[r²SCAN] SrAuSi₃ (I4mm): energy of formation = -0.37 eV/atom